Calculated properties

(100) Pd5Zn2Al surface (I4/mmm), 10.0-Å-thick slab | PET-OMat-S (machine-learned potential) | surface energy: 1.32 J/m²